Q: What does PET-OMat-S (machine-learned potential) give for tetragonal RuCoAl2 (P4/mmm)?
A: The volume is 13 Å³ per atom.

Q: What does PET-MAD-S 1.6 (machine-learned potential) give for Ra2YMoO6 (Fm-3m)?
A: The volume is 15 Å³ per atom.